Calculated properties

| compound | symmetry | system | theory | remark | result |
|---|---|---|---|---|---|
| IrRhNi2 | I-4m2 | (100) surface, 5.4 Å film | HISS+SOC | - | density of states within about 0.2 eV of the Fermi level 0.556 states/eV per atom |
| La$_3$CoBi intermetallic | I4/mcm | (100) surface plane, 3.7 Å film | WC | doubtful | density of states within about 0.2 eV of the Fermi level 0.514 states/eV per atom |
| YGa$_3$Al$_2$ intermetallic | P-3m1 | (10-10) surface plane, 7.8 Å film | HSE | - | density of states within about 0.2 eV of the Fermi level 0.289 states/eV per atom |
| lanthanum gold aluminum germanide (La$_2$AuAl$_6$Ge$_4$) | R-3m | (10-11) surface plane, 3.7 Å film | r²SCAN | - | density of states within about 0.2 eV of the Fermi level 0.442 states/eV per atom |
| NbRh$_5$ intermetallic | Cmmm | (100) surface plane, 3.8 Å film | GGA-PBEsol | - | density of states within about 0.2 eV of the Fermi level 1.831 states/eV per atom |
| calcium manganese iron germanide (CaMnFeGe$_2$) | I-4m2 | (100) surface plane, 3.9 Å film | r²SCAN | - | density of states within about 0.2 eV of the Fermi level 0.464 states/eV per atom; spin polarisation near the Fermi level 32.67 %; largest spin moment on one atom 3.452 μB |
| NiAgZn$_4$ intermetallic | - | (100)-cut slab, about 13 Å thick ({001} on the underlying tetragonal axes) | GGA-PBEsol | - | density of states within about 0.2 eV of the Fermi level 0.312 states/eV per atom |
| Y$_2$GeSb | - | (001)-cut slab, about 8 Å thick (on the ordered crystal's own axes), with Lu for the outermost Y | GAM | - | density of states within about 0.2 eV of the Fermi level 0.590 states/eV per atom |
| Sc$_4$Co$_2$Au intermetallic | R-3m | (0001) surface plane, 21.3 Å film | r2SCAN+rVV10 | - | density of states within about 0.2 eV of the Fermi level 0.551 states/eV per atom |
| Ta5Nb2Co6 | R-3m | (10-11) surface, 12.6 Å film | GGA-PBEsol | - | density of states within about 0.2 eV of the Fermi level 1.226 states/eV per atom |
| Sc6Ag5Sn | Immm | (001) surface, 7.2 Å film | r²SCAN | - | density of states within about 0.2 eV of the Fermi level 1.008 states/eV per atom |
| ZrPd$_2$Cu intermetallic | Pmmn | (001) surface plane, 9.7 Å film | DFT-LDA | - | density of states within about 0.2 eV of the Fermi level 0.581 states/eV per atom |
| LaIrGe2 | - | (001) film, about 9 Å thick | BEEF-vdW | - | density of states within about 0.2 eV of the Fermi level 0.621 states/eV per atom |
| zirconium titanium niobium nitride (Zr$_2$TiNb$_2$N$_5$) | I4mm | (110) surface plane, 6.6 Å film | r²SCAN | doubtful: the cell's symmetry or starting geometry may have kept it from a lower structure | density of states within about 0.2 eV of the Fermi level 0.393 states/eV per atom |
| Ba2Sr8Mg | C2/m | (110) surface, 12.1 Å film | r2SCAN+SOC | - | density of states within about 0.2 eV of the Fermi level 1.468 states/eV per atom |
| TaCu$_2$Al intermetallic | P4/mmm | (110) surface plane, 4.0 Å film | optB88-vdW | doubtful | density of states within about 0.2 eV of the Fermi level 0.661 states/eV per atom |
| scandium nickel phosphide (ScNiP) | Pnma | (001) surface plane, 7.0 Å film | r²SCAN | - | density of states within about 0.2 eV of the Fermi level 0.633 states/eV per atom |
| PdCu4 | C2/m | (010) surface, 5.5 Å film | mBEEF | doubtful | density of states within about 0.2 eV of the Fermi level 0.399 states/eV per atom |
| TiPd$_7$ intermetallic | I4/mmm | - | GGA-PBEsol | - | density of states within about 0.2 eV of the Fermi level 0.891 states/eV per atom; shear modulus (Hill average) 74.70 GPa; Young's modulus (Hill average) 199.7 GPa; elastic constant C11 257.4 GPa; elastic constant C12 180.8 GPa; elastic constant C13 171.8 GPa |
| Ca$_2$MgPt$_2$ intermetallic | - | (100)-cut slab, about 9 Å thick | r²SCAN | doubtful | density of states within about 0.2 eV of the Fermi level 0.426 states/eV per atom |
| vanadium phosphide (VP$_4$) | C2/c | (001) surface plane, 8.1 Å film | GGA-PBEsol | - | density of states within about 0.2 eV of the Fermi level 0.591 states/eV per atom |
| Ca$_2$AuGa intermetallic | Amm2 | (010) surface plane, 4.1 Å film | r2SCAN+SOC | doubtful | density of states within about 0.2 eV of the Fermi level 0.603 states/eV per atom |
| Y2ScGe2 | P4/mbm | (100) surface, 10.9 Å film | HISS | - | density of states within about 0.2 eV of the Fermi level 0.617 states/eV per atom |
| copper germanide (Cu$_3$Ge) | I4/mmm | (100) surface plane, 11.0 Å film | HISS | doubtful | density of states within about 0.2 eV of the Fermi level 0.180 states/eV per atom |